DFT results

| formula | case | method | remark | result |
|---|---|---|---|---|
| gas-phase reaction HfCpCl3 + Si(OH)(NH2)3 → Hf(OSi(NH2)3)Cl3 + CpH | second reactant: a molecular model of a silanol on nitride; surface modeled: silicon nitride | PBE0-D3(BJ)//ωB97X-D3(BJ) | not checked against measurements; the new group bends back onto the metal, which a surface may not allow | ΔrH(298 K) -23.7 kJ/mol |
| gas-phase reaction Al(CH3CH(CH3)O)(CH3)2 + SiF(OH)(OSiH3)2 → Al(OSiF(OSiH3)2)(CH3CH(CH3)O)(CH3) + CH4 | second reactant: a molecular model of a silanol beside a fluoride; surface modeled: silica | r2SCAN-D4//ωB97X-D3(BJ) | not checked against measurements; the new group bends back onto the metal, which a surface may not allow | ΔrH(298 K) -184.3 kJ/mol |
| gas-phase reaction Ru(C2H5)Cp(CO) + Si(OH)(OSiH3)3 → RuH(OSi(OSiH3)3)(C2H5)Cp(CO) | second reactant: a molecular model of a lone silanol; surface modeled: silica | r2SCAN-D4//ωB97X-D3(BJ) | not checked against measurements; a species has a lower, rearranged form | ΔrH(298 K) 3.3 kJ/mol |
| gas-phase reaction CH3CH2SH + SiH(OSiH3)3 → H2 + Si(OSiH3)3(SCH2CH3) | second reactant: a molecular model of a hydride; surface modeled: silica | PBE0-D3(BJ)//ωB97X-D3(BJ) | not checked against measurements | ΔrH(298 K) -56.7 kJ/mol |
| gas-phase reaction ZnCl(OMe) → ZnHCl + HCHO | - | ωB97M-V//PBE0-D3(BJ) | not checked against measurements | ΔH_rxn at 298 K 94.9 kJ/mol; ΔG (298 K, 1 bar) 55 kJ/mol; ΔG (500 K, 1 bar) 26 kJ/mol; ΔG (700 K, 1 bar) -2 kJ/mol |
| gas-phase reaction RuBr3 + NH3 → RuBr2(NH2) + HBr | - | PBE0-D3(BJ) | not checked against measurements; a ground state's spin is unsure | ΔH_rxn at 298 K 60.0 kJ/mol; reaction entropy at 298 K and 1 bar -14 J/(mol K) |
| oxidative addition reaction PtCl₂(CO) + CH₄ → PtH(CH₃)Cl₂(CO) in the gas phase | - | r2SCAN-D4//ωB97X-D3(BJ) | the same calculation in ωB97M-V missed its lab check on transition metals' reaction enthalpies; a species has a lower, rearranged form | ΔrH(298 K) 37.5 kJ/mol |
| gas-phase reaction SiH3(NEtMe) → SiH3(NHMe) + C2H4 | - | PBE0-D3(BJ) | not checked against measurements | ΔH_rxn at 298 K 90.7 kJ/mol; reaction entropy at 298 K and 1 bar 164 J/(mol K) |
| homogeneous gas reaction in which AlCl₃ and Zn(C₂H₅)₂ swap ligands to yield Al(C₂H₅)Cl₂ and Zn(C₂H₅)Cl | - | ωB97M-V//ωB97X-D3(BJ) | not checked against measurements | ΔrH(298 K) -26.6 kJ/mol; Gibbs free energy change for the reaction at 100 °C and 1 bar -30.0 kJ/mol; Gibbs free energy change for the reaction at 200 °C and 1 bar -30.8 kJ/mol; Gibbs free energy change for the reaction at 300 °C and 1 bar -31.6 kJ/mol; Gibbs free energy change for the reaction at 400 °C and 1 bar -32.3 kJ/mol |
| gas-phase reaction Ta(NtBu)(NEtMe)3 + NH3 → Ta(NtBu)(NH2)(NEtMe)2 + HNEtMe | - | ωB97M-V//PBE0-D3(BJ) | not checked against measurements | ΔH_rxn at 298 K 6.5 kJ/mol; ΔG (298 K, 1 bar) -7 kJ/mol; ΔG (500 K, 1 bar) -18 kJ/mol; ΔG (700 K, 1 bar) -30 kJ/mol |
| the gas-phase reaction AlMe3 + H2S → AlMe2(SH) + CH4 | - | PBE0-D3(BJ) | not checked against measurements | ΔH_rxn at 298 K -123.6 kJ/mol; reaction entropy at 298 K and 1 bar -11 J/(mol K) |
| gas-phase reaction GeH3(OEt) → GeH3(OH) + C2H4 | - | PBE0-D3(BJ) | not checked against measurements | ΔH_rxn at 298 K 70.7 kJ/mol; reaction entropy at 298 K and 1 bar 156 J/(mol K) |
| gas-phase reaction Al(CH3)3 + SiH3OH → Al(OSiH3)(CH3)2 + CH4 | second reactant: a molecular model of a lone silanol, in its smallest model; surface modeled: silica | CCSD(T)//ωB97X-D3(BJ) | not checked against measurements | ΔrH(298 K) -173.9 kJ/mol |
| the gas-phase reaction MoOBr2 → MoOBr + Br | - | PBE0-D3(BJ) | not checked against measurements | ΔrH(298 K) 368.3 kJ/mol; reaction entropy at 298 K and 1 bar 131 J/(mol K) |
| gas-phase oxidative addition Ru(tmm)(CO)2 + SiH2Cl2 → Ru(SiH2Cl)(tmm)Cl(CO)2 | tmm: trimethylenemethane | PW6B95-D3(BJ)//ωB97X-D3(BJ) | the same calculation in ωB97M-V missed its lab check on transition metals' reaction enthalpies | ΔrH(298 K) -25.1 kJ/mol |
| the gas-phase ligand exchange SiF4 + Zn(C2H5)2 → SiF3CH2CH3 + Zn(C2H5)F | - | PW6B95-D3(BJ)//ωB97X-D3(BJ) | not checked against measurements | ΔrH(298 K) 8.9 kJ/mol |